First-principles data

Within r²SCAN, fcc technetium is found to have a bulk modulus K of 318 GPa. Experiment gives Tc (P63/mmc) a bulk modulus of 281 GPa.
Within GGA-PBE, trigonal Al2Ti4CN (P-3m1) is found to have an atomic volume of 13.6 Å^3/atom.
TiTaGe2 (Pmmm) was studied in r²SCAN, where its formation energy from the elements equals -0.17 eV/atom.
Within GGA-PBEsol, hexagonal-diamond germanium (P6_3/mmc) (at p = 1.5 GPa) is found to have an arithmetic mean of the Voigt and Reuss shear moduli of 47.64 GPa, an E_Hill of 117.6 GPa, an elastic stiffness coefficient c11 of 142.8 GPa, an elastic stiffness coefficient c12 of 43.51 GPa, an elastic stiffness coefficient c13 of 30.89 GPa and an elastic stiffness coefficient c33 of 166.4 GPa. Experiment gives Ge (Fd-3m) a shear modulus of 54.5 GPa (isotropic aggregate from single-crystal elastic data). Experiment gives Ge (Fd-3m) at ambient pressure a Young's modulus of 131.9 GPa (298 K).